First-principles data

We ran LAK ΔSCF on r2SCAN geometries on a Zn atom (neighbours O at 1.89, 2.04, 2.04 and 2.14 Å; nearest metal Ga at 2.70 Å) in amorphous InGaZnO4 of low density (4.75 g/cm³) (defect-free, quenched sample 8) (remark: not checked against measurements; a learned potential made the glass) and found that its ΔBE(Zn 2p) relative to the Zn mean in the defect-free film is 0.57 eV. We ran transition-state theory on rev-vdW-DF2//r2SCAN+rVV10 on the reaction [C2H3O2]* + WCl5 → Cl* + [C2H3O2]WCl4 at a full inhibitor layer of acetic acid (bound by AcOH + OH* → C2H3O2* + H2O; 3.4 per nm²) on a-SiO2 with an OH site density of 4.1 sites/nm² (A = 1.45 nm², P = 10 Pa) (remark: not checked against measurements; an unconfirmed saddle; one patch of a glass that a learned potential made; the slab has a lower form; with estimated vibrations) and found that its log10 of the net rate per site in s⁻¹ at 250 °C, for this reaction in the absence of competing ones is -7.2, its log10 of the net rate per site in s⁻¹ at 400 °C, for this reaction in the absence of competing ones is -5.6 and its log10 of the net rate per site in s⁻¹ at 550 °C, for this reaction in the absence of competing ones is -4.6. When C6* chain formation from the C6* ring on molybdenum (321) (chain-C6: a chain of bare carbon atoms, ring-C6: a ring of bare carbon atoms) is calculated with harmonic transition-state theory on rev-vdW-DF2 (remark: this method missed its lab check on barriers), the log10 of the forward rate constant in s⁻¹ at 200 °C is 8.6, the log10 of the forward rate constant in s⁻¹ at 300 °C is 9.4, the log10 of the forward rate constant in s⁻¹ at 400 °C is 10.0 and the log10 kb(300 °C) in s⁻¹, backward reaction is -5.5. We ran rev-vdW-DF2 on the splitting of surface-bound AlF into adsorbed aluminum and fluorine atoms on Rh(111) (remark: this method missed its lab check) and found that its forward barrier Ea,fwd, referenced to the adsorbed reactant is 2.24 eV and its transition-state energy referenced to the vapor-phase reactant is -0.93 eV. When a Co atom (in C10H10Co2O4; bonded to 3 C and Co, and to 4 Ir of the surface) of reacted dicobalt hexacarbonyl tert-butylacetylene (split into C10H10Co2O4 (on Ir), CO (on Ir and O) and CO2 (with O from the slab, with no bond to the surface)) on (2×2) phase of fcc-site O on Ir(111) at 1/4 ML coverage (0.98 nm⁻² coverage) is calculated with r2SCAN+rVV10 (remark: other products may be lower), the smallest bond length d(Co–C) is 1.72 Å, the d_max(Co–C) is 2.00 Å, the Co–Co bond length is 2.47 Å, the smallest r(Co–Ir) to a substrate atom is 2.35 Å, the largest Co(adsorbate)–Ir(surface) bond distance is 3.07 Å and the height h above the top non-H atom of the adsorbate-free slab is 0.8 Å. We ran r2SCAN+rVV10 on perovskite SrTiO3:Zr (1 Zr_Ti per 8 f.u.) (stress-free, space group R3, pseudocubic axes a ≤ b ≤ c) (remark: not checked against measurements; the cell is polar, so this may be a frozen ferroelectric's response; omits the quantum motion that keeps real SrTiO3 non-polar; includes local shifts around the defects) and found that its ionic contribution to the polarization based on formal charges is 15.5 μC/cm². We ran harmonic transition-state theory on rev-vdW-DF2 on the reaction Ti(NH2)(Cp)* → TiCp(NH)* + H* on N/Ti-terminated TiN(100) (remark: this method missed its lab check on barriers) and found that its log10 of the forward rate constant in s⁻¹ at 200 °C is 3.0, its log10 of the forward rate constant in s⁻¹ at 300 °C is 4.7, its log10 of the forward rate constant in s⁻¹ at 400 °C is 5.9 and its common logarithm of the rate constant of the back reaction in s⁻¹ per site, at 300 °C and unit coverages is 8.7. When half-Heusler MgPdSb [F-43m, No. 216] is calculated with RPBE + Boltzmann transport with electron-phonon scattering (remark: the same calculation in r2SCAN missed its lab check), the ρph(295 K) is 12.3 μΩ·cm and the EMFP at 295 K (ρλ product / phonon-limited resistivity) is 9.69 nm.